Calculated properties

We ran DD-RSH-CAM on W replacing Hf (W_Hf) in HfZrO₄ (HZO) in P2₁ (ordered phase of the alloy) and found that its distance from the W atom to its nearest neighbour, O (charge +2) is 1.80 Å, its displacement of the W atom from the lattice site (charge +2) is 0.03 Å, its distance from the W atom to its nearest neighbour, O (charge +1) is 1.92 Å, its displacement of the W atom from the lattice site (charge +1) is 0.03 Å, its distance from the W atom to its nearest neighbour, O (charge 0) is 2.02 Å and its displacement of the W atom from the lattice site (charge 0) is 0.05 Å.
We ran DD-RSH-CAM on W replacing Zn (W_Zn) in ZnInGaO₄ (indium gallium zinc oxide) in R3m (remark: this charge state isn't settled) and found that its distance from the W atom to its nearest neighbour, O (charge +4) is 1.77 Å, its displacement of the W atom from the lattice site (charge +4) is 0.02 Å, its distance from the W atom to its nearest neighbour, O (charge +3) is 1.81 Å, its displacement of the W atom from the lattice site (charge +3) is 0.10 Å, its distance from the W atom to its nearest neighbour, O (charge +2) is 1.92 Å and its displacement of the W atom from the lattice site (charge +2) is 0.14 Å.